First-principles data

r²SCAN+rVV10 gives Rb2CdSbH (space group P21/m) an energy offset between the first and second valence bands of 0.00 eV.

DFT-r2SCAN gives Li2TaNbO6 (space group P4mm) an energy offset between the first and second valence bands of 0.00 eV.

DFT-r2SCAN predicts that Hf3N4 (space group C2/m) has an energy offset between the first and second valence bands of 0.02 eV.

DFT-r2SCAN gives BaTe3O8 (space group C2/c) an energy offset between the first and second valence bands of 0.00 eV.

DFT-r2SCAN gives Na2TeO3 (space group P21/c) an energy offset between the first and second valence bands of 0.17 eV.

DFT-r2SCAN gives Na5ReO6 (space group C2/m) an energy offset between the first and second valence bands of 0.00 eV.

r²SCAN+rVV10 predicts that Na3AcBi2S6 (space group C2/m) has an energy offset between the first and second valence bands of 0.04 eV.

r²SCAN+rVV10 gives C10H14N2O4S (space group P-1) an energy offset between the first and second valence bands of 0.00 eV.

r²SCAN+rVV10 predicts that RbYMgTe3 (space group Cmcm) has an energy offset between the first and second valence bands of 0.01 eV.

r²SCAN+rVV10 predicts that C3H10CdNO7P (space group Cc) has an energy offset between the first and second valence bands of 0.00 eV.

DFT-r2SCAN gives K2NiS2 (space group Immm) an energy offset between the first and second valence bands of 0.64 eV.

DFT-r2SCAN predicts that CaZrTi2O7 (space group P-1) has an energy offset between the first and second valence bands of 0.01 eV.